Calculated properties

Q: What does r2SCAN meta-GGA give for ZnNpF6 (Fm-3m)?
A: The Np atomic magnetic moment μ(Np) is 2.58 μ_B.

Q: What does r²SCAN+U shifted to the HSE06 gap give for monoclinic NiCrO4 (C2/m)?
A: The long-wavelength refractive index is 2.30, the high-frequency dielectric constant is 5.31, the real part of the complex refractive index at 589 nm is 2.44, the long-wavelength Δn is 0.061, the Δn at 589 nm is 0.058 and the ν_d is 12.

Q: What does r²SCAN+rVV10 give for La3YBi4 (Cmmm)?
A: The stiffness coefficient c44 is 20.3 GPa, the stiffness coefficient c55 is 59.1 GPa and the stiffness coefficient c66 is 20.3 GPa.

Q: What does r2SCAN meta-GGA give for tetragonal TaCoIr2 (P4/mmm)?
A: The bulk modulus is 279 GPa.

Task: estimate the r²SCAN+rVV10 result for monoclinic HgGa2Cl8 (C2/m).
Answer: formation energy relative to the convex hull 9 meV per atom, cohesion energy 2.80 eV/atom, volumetric mass density 3.50 g/cc and energy of formation including the spin-orbit interaction -1.224 eV/atom

Q: What does r2SCAN meta-GGA give for Th2U2N7 (Fd-3m)?
A: The theoretical E_gap is 0.00 eV.

Q: What does r2SCAN meta-GGA give for tetragonal LaScZn (P4/nmm)?
A: The volume-specific absorption cross-section σ_abs/V of a small sphere in H₂O (400–700 nm) is 19 μm²/μm³ and the volume-specific absorption cross-section σ_abs/V of a small sphere in H₂O (700–1350 nm) is 4.7 μm²/μm³.

Q: What does r2SCAN meta-GGA give for Mg5Rh2Pd (Pbam)?
A: The DOS at E_F is 0.47 per eV per atom.